DFT results

When an O vacancy near the a-Al2O3/ZnO(11-20) interface (3.8 Å into the ZnO from interface 1, total charge +2, reaction: H in the O vacancy + H on a nearby anion → the vacancy + H2) is calculated with HISS (remark: one path at one site in one model; not checked against measurements), the forward barrier height is 2.22 eV, the back-reaction barrier, Eb,rev is 0.62 eV and the ΔE_rxn is 1.61 eV.